Calculated properties

Within r²SCAN, hexagonal Mg-Zn-Al compound MgZnAl (P-62m, hexagonal) is found to have a formation energy of -0.07 eV/atom.
MoGeSi (C2/c) was studied in mBEEF (remark: doubtful: it includes the strain energy of another functional's geometry), where its formation energy equals -0.17 eV/atom.
cubic Mg4SnSiO8 (F-43m, cubic) was studied in rMS-RPBEl, where its formation energy equals -2.34 eV/atom.
tetragonal strontium copper nickel phosphide SrCuNiP2 (I-4m2, tetragonal) was studied in rMS-RPBEl, where its formation energy equals -0.59 eV/atom.
rhombohedral Pt-Al compound PtAl4 (R-3m, rhombohedral) was studied in PET-OMat-S (machine-learned potential), where its formation energy equals -0.31 eV/atom.
Within r²SCAN, RhCu2Al (F-43m) is found to have a formation energy of -0.40 eV/atom.
SnSi3 (Cm) was studied in HSE06, where its formation energy equals 0.11 eV/atom.
tetragonal SrPd2GeP (I4mm, tetragonal) was studied in HSE06, where its formation energy equals -0.88 eV/atom.
Within r²SCAN, cubic RbSbF6 (Fm-3m, cubic) is found to have a formation energy of -2.79 eV/atom.
Within PBEsol, trigonal Ni-Pt-Cu compound NiPt3Cu8 (P-3m1, trigonal) is found to have a formation energy of -0.08 eV/atom.
rhombohedral CuSiSbS (R3m, rhombohedral) was studied in r²SCAN, where its formation energy equals -0.21 eV/atom.
monoclinic silver hafnium fluoride Ag3HfF7 (Cm, monoclinic) was studied in HSE06, where its formation energy equals -2.42 eV/atom.